Relaxed structures from a DFT study of Y on B's site at the coherent twin boundary on (111) in BAs (F-43m); a rotation twin

They can include metastable forms, forms that only their symmetry keeps from distorting, and reference structures, such as a clean host or a free molecule. Many lattices were held, and may come from another functional. Learned potentials proposed many of the starting structures, and made any amorphous part.

A periodic cell with the fault and a point defect at one site (144 As, 143 B and 1 Y atoms), relaxed in r2SCAN:
288
Lattice="10.1538 -5.8623 0 0 11.7246 0 0 0 33.2042" pbc="T T T"
B 1.729 2.91 0.005
As 3.259 -0.44 1.797
As 5.395 3.26 1.797
As 6.767 0.001 2.015
As 8.524 2.928 2.036
As 3.382 5.864 2.047
As 10.15 5.863 2.047
As 5.111 8.739 2.036
As 8.499 -2.921 2.055
As 1.82 2.857 2.099
As 0.009 5.824 2.055
As 6.822 5.931 2.05
As 1.659 8.712 2.05
B 6.824 -3.881 2.742
B 5.057 -1.064 2.693
B 8.463 -0.978 2.746
B 0.048 1.964 2.746
B 6.834 2.014 2.694
B 1.708 4.838 2.746
B 8.469 4.888 2.742
B 5.13 5.023 2.74
B 0.004 7.755 2.742
B 3.385 7.808 2.742
B 1.599 10.632 2.74
Y 4.207 1.479 3.087
As 6.75 -3.89 4.822
As 10.123 -3.898 4.833
As 5.026 -0.975 4.828
As 8.44 -0.965 4.821
As 6.741 1.996 4.829
As 10.128 1.961 4.822
As 1.667 4.906 4.833
As 5.057 4.908 4.83
As 8.445 4.905 4.822
As 3.359 7.821 4.822
As 1.662 10.753 4.83
As 3.227 2.045 5.317
B 8.434 -4.867 5.527
B 6.748 -1.932 5.516
B 10.132 -1.942 5.526
B 8.431 0.984 5.516
B 6.747 3.942 5.526
B 10.124 3.916 5.524
B 1.662 6.854 5.527
B 5.055 6.86 5.524
B 3.344 9.772 5.526
B 1.572 0.95 5.644
B 5.032 1.002 5.623
B 3.348 4.026 5.645
As 6.742 -1.934 7.598
As 10.126 -1.939 7.6
As 8.43 0.99 7.598
As 6.743 3.928 7.603
As 10.12 3.919 7.604
As 1.665 6.86 7.605
As 5.05 6.862 7.604
As 8.43 6.851 7.605
As 3.354 9.782 7.603
As 1.607 0.958 7.682
As 5.066 0.983 7.657
As 3.358 3.991 7.682
B 5.053 -2.912 8.291
B 8.433 -2.918 8.289
B 3.346 0.006 8.31
B 6.756 0.007 8.321
B 10.128 0.017 8.289
B 8.432 2.941 8.291
B 1.659 2.95 8.312
B 5.052 2.96 8.31
B 3.358 5.923 8.35
B 6.738 5.883 8.295
B 10.088 5.855 8.35
B 1.659 8.81 8.295
As 5.056 -2.915 10.388
As 8.438 -2.92 10.386
As 3.36 0.009 10.399
As 6.755 0.007 10.403
As 10.132 0.014 10.386
As 1.665 2.947 10.4
As 5.057 2.948 10.399
As 8.437 2.94 10.388
As 3.361 5.898 10.42
As 6.742 5.877 10.39
As 10.111 5.864 10.42
As 1.666 8.809 10.39
B 6.749 -1.945 11.088
B 10.128 -1.94 11.084
B 1.663 0.986 11.088
B 5.057 0.988 11.086
B 8.443 0.989 11.088
B 3.362 3.928 11.088
B 6.749 3.922 11.086
B 10.127 3.912 11.096
B 1.663 6.859 11.095
B 5.059 6.86 11.096
B 8.429 6.854 11.095
B 3.362 9.78 11.086
As 10.134 -1.943 13.15
As 8.439 -4.873 13.157
As 6.752 -1.946 13.153
As 1.673 0.986 13.152
As 5.06 0.987 13.151
As 8.445 0.987 13.153
As 3.367 3.92 13.152
As 6.753 3.919 13.151
As 10.135 3.913 13.157
As 1.67 6.852 13.157
As 5.063 6.853 13.157
As 3.367 9.779 13.151
B 6.752 -3.897 13.847
B 10.135 -3.898 13.838
B 5.06 -0.968 13.837
B 8.444 -0.967 13.839
B 3.367 1.963 13.837
B 6.753 1.964 13.837
B 10.135 1.963 13.847
B 1.674 4.895 13.838
B 5.061 4.896 13.838
B 8.444 4.895 13.84
B 3.367 7.826 13.84
B 1.675 10.755 13.838
As 6.757 -3.9 15.911
As 10.142 -3.901 15.906
As 1.68 -0.971 15.906
As 5.065 -0.97 15.905
As 8.45 -0.97 15.906
As 3.373 1.961 15.905
As 6.757 1.961 15.905
As 10.141 1.96 15.911
As 1.68 4.892 15.906
As 5.065 4.892 15.906
As 8.449 4.892 15.907
As 3.372 7.824 15.907
B 10.142 -5.856 16.593
B 5.065 -2.924 16.595
B 8.451 -2.925 16.594
B 3.374 0.006 16.592
B 6.758 0.006 16.592
B 10.143 0.006 16.594
B 1.681 2.937 16.593
B 5.066 2.937 16.592
B 8.449 2.937 16.595
B 3.373 5.869 16.593
B 6.758 5.869 16.594
B 1.681 8.8 16.594
As 10.148 -5.859 18.66
As 5.071 -2.927 18.661
As 8.456 -2.928 18.661
As 3.379 0.004 18.66
As 6.763 0.004 18.66
As 10.148 0.003 18.661
As 1.687 2.934 18.66
As 5.071 2.934 18.66
As 8.455 2.934 18.661
As 3.379 5.865 18.66
As 6.763 5.866 18.661
As 1.686 8.797 18.661
B 8.457 -4.883 19.348
B 3.38 -1.951 19.348
B 6.764 -1.951 19.347
B 10.149 -1.952 19.348
B 1.687 0.98 19.348
B 5.072 0.98 19.348
B 8.456 0.979 19.348
B 3.38 3.911 19.348
B 6.764 3.911 19.348
B 10.149 3.911 19.348
B 1.687 6.842 19.348
B 5.072 6.842 19.348
As 8.462 -4.885 21.415
As 3.385 -1.955 21.415
As 6.77 -1.954 21.415
As 1.693 0.977 21.415
As 5.077 0.977 21.416
As 8.462 0.977 21.415
As 0 3.908 21.414
As 3.385 3.908 21.415
As 6.77 3.908 21.415
As 1.693 6.839 21.415
As 5.077 6.839 21.415
As 0.001 9.77 21.415
B 6.771 -3.909 22.101
B 1.695 -0.978 22.101
B 5.078 -0.978 22.102
B 8.463 -0.978 22.102
B 0.001 1.954 22.101
B 3.386 1.953 22.103
B 6.771 1.953 22.102
B 1.693 4.884 22.101
B 5.079 4.884 22.101
B 8.463 4.885 22.102
B 0.001 7.815 22.101
B 3.386 7.815 22.102
As 6.776 -3.911 24.167
As 1.701 -0.981 24.166
As 5.084 -0.981 24.169
As 8.469 -0.981 24.168
As 0.007 1.952 24.166
As 3.392 1.95 24.169
As 6.776 1.95 24.169
As 1.697 4.88 24.167
As 5.084 4.88 24.166
As 8.469 4.882 24.168
As 0.006 7.812 24.167
As 3.391 7.812 24.167
B 5.085 -2.936 24.856
B 8.468 -2.935 24.858
B 0.011 -0.002 24.85
B 3.393 -0.005 24.858
B 6.778 -0.005 24.856
B 1.7 2.927 24.857
B 5.085 2.926 24.858
B 8.47 2.927 24.856
B 0.007 5.858 24.858
B 3.391 5.854 24.85
B 6.777 5.859 24.855
B 1.699 8.788 24.855
As 8.474 -2.938 26.948
As 0.019 -0.003 26.935
As 3.399 -0.008 26.948
As 6.785 -0.009 26.945
As 1.704 2.924 26.948
As 5.091 2.922 26.948
As 8.477 2.925 26.945
As 3.396 5.847 26.935
As 0.012 5.855 26.948
As 6.784 5.856 26.944
As 1.705 8.783 26.944
As 5.09 8.783 26.945
B 6.783 -3.916 27.642
B 1.706 -0.986 27.635
B 5.094 -0.986 27.637
B 8.476 -0.985 27.645
B 0.013 1.948 27.639
B 3.398 1.947 27.643
B 6.786 1.944 27.637
B 1.704 4.877 27.639
B 5.091 4.878 27.635
B 8.488 4.886 27.622
B 0.014 7.808 27.642
B 3.398 7.793 27.623
As 6.787 -3.919 29.71
As 5.097 -0.994 29.7
As 8.483 -0.989 29.714
As 0.017 1.947 29.705
As 3.399 1.946 29.71
As 6.794 1.945 29.7
As 1.707 4.873 29.705
As 5.101 4.875 29.698
As 8.501 4.889 29.678
As 0.018 7.806 29.71
As 3.401 7.78 29.678
As 1.713 10.732 29.698
B 6.824 3.917 30.339
B 3.404 9.719 30.339
B 8.484 -4.891 30.397
B 6.79 -1.966 30.4
B 1.704 0.965 30.393
B 5.096 0.966 30.388
B 8.482 0.965 30.401
B 0.021 3.896 30.408
B 3.401 3.904 30.393
B 1.708 6.823 30.397
B 5.096 6.824 30.393
B 0.023 9.762 30.393
As 6.837 3.926 32.383
As 3.403 9.702 32.384
As 8.485 -4.886 32.474
As 6.792 -1.968 32.474
As 1.702 0.967 32.462
As 5.093 0.967 32.457
As 8.485 0.964 32.475
As 0.038 3.886 32.487
As 3.398 3.905 32.462
As 1.704 6.819 32.474
As 5.097 6.823 32.469
As 0.024 9.76 32.469
B 3.384 -0.086 33.022
B 5.151 2.975 33.022
B 6.782 -0.007 33.148
B 8.49 -2.934 33.178
B 8.488 2.923 33.153
B 0.017 5.839 33.178
B 3.402 5.855 33.17
B 6.797 5.863 33.16
B 1.705 8.769 33.16
B 5.098 8.774 33.153
B 0.015 11.713 33.17

A periodic cell with the fault and a point defect at one site (144 As, 143 B and 1 Y atoms), relaxed in r2SCAN:
288
Lattice="10.1538 -5.8623 0 0 11.7246 0 0 0 33.2042" pbc="T T T"
B 3.385 0.041 0.005
As 1.25 3.039 1.796
As 5.52 3.04 1.795
As 8.375 -2.921 2.049
As 6.77 -0.005 2.045
As 10.125 0.054 2.035
As 8.548 2.941 2.049
As 3.385 5.858 2.014
As 6.798 5.917 2.035
As -0.001 11.72 2.045
As 5.049 -2.906 2.053
As 3.385 0.146 2.099
As 1.72 8.819 2.053
B 6.718 -3.876 2.741
B 10.008 -3.932 2.738
B 8.454 -0.974 2.741
B 1.725 -0.942 2.744
B 5.045 -0.942 2.745
B 6.916 1.93 2.738
B 1.608 4.909 2.692
B 5.162 4.909 2.692
B 8.469 4.888 2.741
B 0.051 7.849 2.74
B 3.385 7.816 2.744
Y 3.385 2.904 3.088
As 10.144 -3.939 4.828
As 5.083 -1.011 4.831
As 8.453 -1.003 4.82
As 6.78 1.924 4.828
As 1.669 4.838 4.827
As 5.1 4.838 4.827
As 8.47 4.859 4.82
As 0.007 7.788 4.821
As 3.385 7.789 4.819
As 6.763 7.788 4.821
As 1.687 10.713 4.831
As 3.386 1.77 5.317
B 6.767 -1.989 5.525
B 10.135 -1.992 5.525
B 8.469 0.945 5.523
B 6.789 3.87 5.525
B 1.702 6.807 5.515
B 5.068 6.808 5.515
B 8.455 6.808 5.523
B 0.003 9.735 5.525
B 3.385 9.743 5.524
B 1.609 0.884 5.642
B 5.162 0.884 5.642
B 3.385 3.855 5.622
As 6.774 -1.99 7.604
As 10.149 -1.989 7.601
As 8.468 0.94 7.603
As 6.773 3.874 7.601
As 10.148 3.873 7.604
As 1.696 6.804 7.596
As 5.072 6.804 7.596
As 8.454 6.802 7.603
As 3.384 9.737 7.599
As 1.633 0.911 7.679
As 5.135 0.91 7.68
As 3.384 3.894 7.656
B 8.459 -2.97 8.294
B 6.808 -0.055 8.348
B 3.385 -0.04 8.309
B 1.679 2.893 8.308
B 5.09 2.893 8.308
B 8.464 2.892 8.294
B 0.005 5.83 8.289
B 3.385 5.846 8.319
B 6.764 5.83 8.289
B 10.115 5.807 8.348
B 1.69 8.761 8.288
B 5.079 8.761 8.288
As 8.462 -2.964 10.389
As 3.384 -0.033 10.398
As 6.788 -0.04 10.418
As 1.688 2.903 10.397
As 5.081 2.903 10.397
As 8.46 2.899 10.389
As 0.004 5.835 10.386
As 3.384 5.845 10.401
As 6.765 5.835 10.386
As 10.134 5.822 10.418
As 1.69 8.765 10.385
As 5.078 8.765 10.385
B 6.772 -1.991 11.093
B 10.151 -1.98 11.084
B 1.686 0.945 11.087
B 5.082 0.945 11.086
B 8.47 0.949 11.094
B 3.384 3.883 11.084
B 6.771 3.882 11.084
B 10.15 3.871 11.093
B 1.69 6.816 11.086
B 5.078 6.816 11.086
B 8.452 6.811 11.094
B 3.384 9.739 11.083
As 10.152 -1.976 13.149
As 3.384 3.886 13.149
As 6.77 3.887 13.149
As 3.384 9.746 13.148
As 6.769 -1.982 13.155
As 1.691 0.954 13.151
As 5.078 0.954 13.15
As 8.466 0.956 13.155
As 1.691 6.818 13.151
As 5.078 6.818 13.151
As 8.456 6.818 13.155
As 0 9.743 13.155
B 10.152 -3.929 13.836
B 5.076 -1 13.836
B 8.461 -0.999 13.839
B 3.384 1.932 13.836
B 6.77 1.933 13.836
B 1.691 4.864 13.835
B 5.077 4.864 13.835
B 8.461 4.863 13.838
B 0.001 7.794 13.846
B 3.384 7.795 13.837
B 6.767 7.794 13.846
B 1.692 10.725 13.836
As 5.076 -0.993 15.904
As 8.461 -0.993 15.906
As -0.001 1.939 15.904
As 3.384 1.938 15.903
As 6.769 1.939 15.904
As 1.692 4.869 15.904
As 5.077 4.869 15.904
As 8.461 4.869 15.905
As 0.001 7.8 15.909
As 3.384 7.8 15.905
As 6.768 7.8 15.91
As 1.692 10.731 15.904
B 8.461 -2.946 16.593
B 3.384 -0.015 16.591
B 6.768 -0.015 16.591
B 1.692 2.916 16.591
B 5.076 2.917 16.591
B 8.461 2.916 16.593
B 0 5.847 16.593
B 3.384 5.847 16.591
B 6.769 5.847 16.593
B 1.692 8.779 16.593
B 5.076 8.779 16.593
B 0 11.71 16.591
As 8.462 -2.939 18.66
As 3.384 -0.008 18.658
As 6.769 -0.008 18.659
As 1.692 2.923 18.659
As 5.076 2.923 18.659
As 8.461 2.923 18.66
As 0 5.854 18.66
As 3.384 5.854 18.659
As 6.769 5.854 18.66
As 1.692 8.785 18.66
As 5.076 8.785 18.66
As 0 11.717 18.659
B 6.769 -1.961 19.346
B 1.692 0.97 19.346
B 5.076 0.97 19.346
B 8.461 0.97 19.346
B 0 3.901 19.347
B 3.384 3.901 19.346
B 6.768 3.901 19.346
B 1.692 6.832 19.346
B 5.076 6.832 19.346
B 8.461 6.832 19.346
B 0 9.764 19.346
B 3.384 9.764 19.346
As 8.462 -4.886 21.414
As 3.384 -1.955 21.412
As 6.769 -1.955 21.413
As 1.692 0.976 21.414
As 5.076 0.976 21.414
As 8.461 0.976 21.413
As 0 3.908 21.413
As 3.384 3.907 21.414
As 6.769 3.908 21.413
As 1.693 6.838 21.414
As 5.076 6.838 21.414
As 0 9.77 21.413
B 6.769 -3.908 22.1
B 1.693 -0.977 22.099
B 5.076 -0.977 22.099
B 8.461 -0.977 22.1
B 0 1.955 22.1
B 3.384 1.954 22.101
B 6.769 1.955 22.1
B 1.692 4.886 22.101
B 5.076 4.886 22.101
B 8.461 4.885 22.1
B 0 7.817 22.1
B 3.384 7.817 22.1
As 6.769 -3.902 24.166
As 1.694 -0.972 24.165
As 5.075 -0.971 24.165
As 8.461 -0.97 24.166
As 0.001 1.962 24.165
As 3.385 1.96 24.168
As 6.769 1.962 24.165
As 1.692 4.892 24.168
As 5.077 4.892 24.168
As 8.463 4.892 24.166
As 0.001 7.822 24.166
As 3.385 7.823 24.166
B 0.004 0.008 24.849
B 6.765 0.008 24.849
B 5.077 -2.924 24.856
B 8.46 -2.924 24.854
B 3.385 0.007 24.856
B 1.693 2.939 24.857
B 5.077 2.939 24.856
B 8.463 2.938 24.854
B -0.001 5.87 24.855
B 3.385 5.871 24.855
B 6.77 5.87 24.855
B 1.692 8.8 24.856
As 5.077 -2.918 26.946
As 8.459 -2.916 26.943
As 0.008 0.017 26.933
As 3.385 0.013 26.946
As 6.762 0.017 26.933
As 10.151 0.015 26.944
As 1.693 2.946 26.947
As 5.077 2.946 26.947
As 8.464 2.946 26.943
As 3.385 5.879 26.944
As 6.773 5.877 26.944
As 1.693 8.806 26.946
B 6.769 -3.893 27.64
B 1.694 -0.964 27.637
B 5.076 -0.964 27.638
B 8.448 -0.956 27.621
B 0 1.969 27.633
B 3.385 1.968 27.641
B 6.77 1.969 27.633
B 1.693 4.904 27.635
B 5.077 4.904 27.635
B 8.476 4.907 27.621
B 0.001 7.831 27.64
B 3.385 7.832 27.644
As 6.769 -3.889 29.708
As 10.151 -3.884 29.697
As 1.695 -0.96 29.704
As 5.074 -0.96 29.704
As 8.439 -0.946 29.677
As 3.385 1.97 29.708
As 6.773 1.979 29.697
As 1.688 4.91 29.698
As 5.082 4.91 29.698
As 8.485 4.916 29.677
As 0 7.836 29.708
As 3.385 7.84 29.713
B 10.12 -1.913 30.338
B 6.804 3.95 30.338
B 8.466 -4.863 30.392
B 3.385 -1.931 30.407
B 6.763 -1.934 30.395
B 1.688 0.992 30.391
B 5.082 0.992 30.391
B 8.458 1 30.392
B 3.385 3.929 30.386
B 1.693 6.861 30.399
B 5.077 6.861 30.399
B 0.007 9.791 30.395
As 10.105 -1.906 32.382
As 6.818 3.957 32.382
As 8.465 -4.861 32.468
As 3.385 -1.912 32.486
As 6.758 -1.934 32.472
As 1.689 0.989 32.46
As 5.081 0.989 32.46
As 8.458 1.002 32.468
As 3.385 3.925 32.455
As 1.692 6.865 32.473
As 5.078 6.865 32.473
As 0.011 9.79 32.472
B 1.618 2.972 33.021
B 5.152 2.972 33.021
B 3.385 5.875 33.147
B 10.152 -5.845 33.168
B 5.066 -2.906 33.176
B 8.447 -2.909 33.158
B 6.772 0.018 33.168
B 10.148 0.026 33.152
B 8.476 2.954 33.158
B 6.776 5.888 33.152
B 1.704 8.818 33.176

A periodic cell with the fault and a point defect at one site (144 As, 143 B and 1 Y atoms), relaxed in r2SCAN:
288
Lattice="10.1538 -5.8623 0 0 11.7246 0 0 0 33.2042" pbc="T T T"
B 5.04 2.91 0.002
As 3.509 -0.439 1.793
As 1.375 3.258 1.793
As 8.397 -2.935 2.033
As 0.002 0.001 2.011
As 6.772 0 2.043
As 10.1 0.068 2.047
As 3.386 5.864 2.044
As 1.658 8.739 2.033
As 5.109 8.712 2.047
As 4.947 2.856 2.097
As 8.423 2.941 2.051
As 6.759 5.823 2.051
B 10.088 -3.848 2.69
B 5.169 -1.093 2.736
B 8.453 -0.974 2.739
B 6.72 1.963 2.743
B 10.098 1.98 2.739
B 5.061 4.837 2.743
B 8.46 4.884 2.742
B 1.638 5.022 2.736
B 3.383 7.808 2.739
B 6.765 7.754 2.739
B 1.712 10.66 2.69
Y 2.559 1.477 3.087
As 6.794 -3.904 4.819
As 1.742 -0.977 4.826
As 5.105 -0.974 4.826
As 8.476 -0.96 4.819
As 0.026 1.994 4.826
As 6.8 1.963 4.829
As 1.71 4.906 4.826
As 5.101 4.905 4.829
As 8.482 4.895 4.817
As 0.017 7.833 4.819
As 3.408 7.818 4.819
As 3.541 2.043 5.317
B 8.491 -4.881 5.513
B 3.424 -1.955 5.523
B 6.797 -1.948 5.521
B 8.488 0.993 5.524
B 0.02 3.941 5.523
B 6.79 3.919 5.522
B 1.713 6.858 5.521
B 5.105 6.852 5.524
B 0.02 9.791 5.513
B 5.197 0.948 5.64
B 1.736 1.001 5.621
B 3.421 4.025 5.64
As 8.492 -4.875 7.595
As 3.414 -1.945 7.6
As 6.802 -1.946 7.601
As 8.493 0.986 7.603
As 0.024 3.925 7.6
As 6.796 3.921 7.597
As 1.718 6.86 7.601
As 5.102 6.858 7.602
As 0.026 9.788 7.595
As 1.702 0.981 7.655
As 5.161 0.956 7.678
As 3.41 3.989 7.678
B 5.109 -2.917 8.293
B 8.489 -2.924 8.288
B 0.012 0.005 8.318
B 3.422 0.004 8.306
B 6.834 -0.01 8.346
B 5.11 2.948 8.307
B 8.488 2.942 8.286
B 1.716 2.959 8.306
B 0.03 5.88 8.293
B 3.41 5.92 8.346
B 6.794 5.877 8.286
B 1.715 8.81 8.288
As 5.102 -2.917 10.387
As 8.485 -2.924 10.384
As 0.013 0.005 10.4
As 3.409 0.007 10.395
As 6.812 0 10.416
As 1.713 2.945 10.395
As 5.104 2.944 10.396
As 8.484 2.94 10.383
As 0.027 5.873 10.387
As 3.408 5.895 10.416
As 6.791 5.874 10.383
As 1.712 8.807 10.384
B 8.479 -4.876 11.085
B 6.796 -1.952 11.092
B 3.406 -1.946 11.082
B 1.712 0.986 11.082
B 5.105 0.984 11.085
B 8.493 0.989 11.091
B 0.019 3.919 11.082
B 3.407 3.925 11.085
B 6.794 3.92 11.081
B 1.71 6.857 11.092
B 5.105 6.857 11.091
B 0.019 9.777 11.085
As 8.477 -4.877 13.149
As 3.401 -1.948 13.147
As 1.709 0.985 13.147
As 5.095 0.984 13.149
As 0.016 3.917 13.147
As 3.402 3.917 13.149
As 6.788 3.917 13.147
As 0.017 9.776 13.149
As 6.788 -1.951 13.154
As 8.484 0.988 13.153
As 1.706 6.851 13.154
As 5.099 6.85 13.153
B 6.787 -3.901 13.844
B 1.708 -0.97 13.834
B 5.093 -0.971 13.835
B 8.478 -0.969 13.837
B 0.015 1.961 13.834
B 3.401 1.961 13.834
B 6.787 1.962 13.834
B 1.707 4.893 13.835
B 5.094 4.893 13.834
B 8.478 4.893 13.835
B 0.016 7.825 13.844
B 3.401 7.824 13.837
As 6.781 -3.903 15.907
As 1.703 -0.971 15.902
As 5.088 -0.972 15.902
As 8.473 -0.971 15.904
As 0.011 1.96 15.902
As 3.396 1.96 15.902
As 6.78 1.96 15.902
As 1.703 4.891 15.902
As 5.088 4.891 15.902
As 8.473 4.891 15.903
As 0.011 7.823 15.908
As 3.396 7.822 15.904
B 5.087 -2.926 16.591
B 8.472 -2.926 16.591
B 0.01 0.005 16.589
B 3.394 0.005 16.589
B 6.779 0.005 16.589
B 1.702 2.936 16.589
B 5.087 2.936 16.589
B 8.471 2.937 16.591
B 0.01 5.867 16.591
B 3.394 5.867 16.589
B 6.779 5.867 16.591
B 1.703 8.799 16.591
As 5.081 -2.928 18.658
As 8.467 -2.928 18.658
As 0.005 0.004 18.657
As 3.389 0.004 18.657
As 6.774 0.004 18.657
As 1.697 2.934 18.657
As 5.082 2.934 18.657
As 8.466 2.934 18.657
As 0.005 5.865 18.658
As 3.389 5.865 18.657
As 6.774 5.865 18.657
As 1.697 8.797 18.658
B 8.465 -4.883 19.344
B 3.388 -1.951 19.344
B 6.773 -1.951 19.344
B 1.696 0.98 19.345
B 5.08 0.98 19.344
B 8.465 0.98 19.344
B 0.004 3.91 19.344
B 3.388 3.911 19.344
B 6.773 3.911 19.344
B 1.696 6.842 19.344
B 5.08 6.842 19.344
B 0.003 9.773 19.344
As 6.767 -1.954 21.412
As 10.152 -1.955 21.411
As 1.69 0.977 21.412
As 5.075 0.977 21.411
As 8.459 0.977 21.411
As 3.382 3.908 21.411
As 6.767 3.908 21.41
As 10.152 3.908 21.411
As 1.69 6.839 21.412
As 5.075 6.839 21.411
As 8.459 6.839 21.411
As 3.382 9.77 21.411
B 10.15 -3.909 22.099
B 5.073 -0.978 22.098
B 8.458 -0.978 22.098
B 3.381 1.953 22.099
B 6.766 1.955 22.097
B 10.15 1.954 22.098
B 1.688 4.884 22.098
B 5.075 4.884 22.097
B 8.458 4.884 22.098
B 3.381 7.816 22.098
B 6.766 7.815 22.098
B 1.689 10.747 22.099
As 10.145 -3.912 24.165
As 5.067 -0.981 24.163
As 8.453 -0.979 24.164
As 3.377 1.951 24.166
As 6.761 1.953 24.162
As 10.146 1.951 24.164
As 1.683 4.881 24.163
As 5.071 4.881 24.162
As 8.453 4.882 24.164
As 3.377 7.812 24.164
As 6.762 7.813 24.164
As 1.684 10.744 24.165
B 6.757 -0.001 24.846
B 3.376 5.854 24.846
B 8.451 -2.935 24.853
B 3.374 -0.004 24.854
B 10.145 -0.003 24.852
B 1.683 2.926 24.854
B 5.068 2.927 24.854
B 8.453 2.928 24.854
B 6.761 5.858 24.854
B 10.143 5.858 24.853
B 1.683 8.789 24.853
B 5.069 8.789 24.852
As 8.444 -2.936 26.942
As 3.368 -0.007 26.944
As 6.748 -0.002 26.931
As 10.137 -0.005 26.94
As 1.677 2.923 26.944
As 5.064 2.925 26.944
As 8.448 2.925 26.944
As 3.371 5.848 26.931
As 6.756 5.856 26.944
As 10.136 5.854 26.942
As 1.678 8.784 26.942
As 5.062 8.784 26.941
B 10.136 -3.917 27.633
B 5.062 -0.984 27.631
B 8.434 -0.976 27.619
B 3.37 1.948 27.639
B 6.755 1.949 27.636
B 10.139 1.947 27.638
B 1.677 4.879 27.631
B 5.064 4.878 27.635
B 8.445 4.878 27.641
B 3.37 7.794 27.619
B 6.754 7.809 27.638
B 1.674 10.739 27.633
As 10.127 -3.917 29.696
As 5.054 -0.992 29.694
As 8.42 -0.973 29.675
As 3.368 1.946 29.706
As 6.75 1.948 29.702
As 10.134 1.944 29.706
As 1.667 4.875 29.694
As 5.06 4.874 29.702
As 8.439 4.874 29.71
As 3.366 7.781 29.675
As 6.749 7.807 29.706
As 1.67 10.731 29.696
B 10.098 -1.945 30.336
B 3.363 9.72 30.336
B 6.745 -1.962 30.389
B 1.671 0.967 30.384
B 5.063 0.966 30.389
B 8.438 0.972 30.393
B 3.367 3.904 30.389
B 6.746 3.897 30.404
B 10.132 3.898 30.397
B 1.672 6.824 30.389
B 5.06 6.824 30.393
B 8.44 6.828 30.397
As 10.085 -1.936 32.38
As 3.365 9.703 32.38
As 6.744 -1.964 32.465
As 1.675 0.968 32.453
As 5.066 0.967 32.458
As 8.436 0.976 32.47
As 3.37 3.905 32.458
As 6.73 3.886 32.483
As 10.129 3.894 32.471
As 1.67 6.823 32.465
As 5.063 6.819 32.47
As 8.436 6.826 32.471
B 3.384 -0.086 33.019
B 1.617 2.975 33.019
B 8.434 -2.939 33.149
B 10.141 5.855 33.145
B 1.671 8.774 33.149
B 6.753 -0.011 33.166
B 10.125 0.001 33.156
B 8.431 2.928 33.174
B 6.751 5.839 33.174
B 3.366 5.855 33.166
B 5.063 8.769 33.156
